Calculated properties

CdMgS₂ (Pna2₁) / r2SCAN+rVV10 / density 3.51 g/cm³ / energy above competing phases 25 meV/atom / cohesive energy 3.54 eV/atom
VNi₁₅Si₈O₃₂ (Cm) / r2SCAN+U / bulk modulus 218 GPa
Nb₄SrC₄ (I4/m) / r2SCAN meta-GGA / density 6.49 g/cm³ / cohesive energy 6.87 eV/atom / states at Fermi level 0.49 per eV per atom
AlCuLi₂P₂ (P4̄m2) / HSE06 hybrid DFT / magnetic moment 0.00 μB/atom
LiKS (P4/nmm) / HSEsol / computed band gap 4.19 eV
NbFe10Co18Ni4Cu2Ga13 (Pm), (001) surface / r2SCAN meta-GGA / surface energy 1.37 J/m2
CdSeS (P2₁3) / r2SCAN meta-GGA / magnetic moment 0.00 μB/atom
MgCsI₃ (P6₃/mmc) / r2SCAN+rVV10 / binding energy of a hydrogen-like donor 167.26 meV / orbital radius of a hydrogen-like donor 6.1 Å / static permittivity that screens a point charge 8.2
Mg₉Zn₂O₁₁HF (P2₁/m) / r2SCAN+rVV10 / volume 9.3 Å³/atom
Na2YF5 (Cmcm) / a learned potential, on a structure that the potential relaxed and DFT didn't / volume by a learned potential, on a structure that it relaxed and DFT didn't 13.12 Å³ per atom / formation energy by a learned potential, on a structure that it relaxed and DFT didn't -3.661 eV per atom / energy above rivals by a learned potential, on a structure that it relaxed and DFT didn't 98 meV per atom
LiHg2AlO4 (Pc) / r2SCAN meta-GGA (remark: with most of the surface rearranged) / flatness of the equilibrium shape 1.04
Al₃CuNi₂ (Cmmm) / r2SCAN meta-GGA / density 6.00 g/cm³ / energy above competing phases 11 meV/atom / cohesive energy 4.54 eV/atom / states at Fermi level 0.27 per eV per atom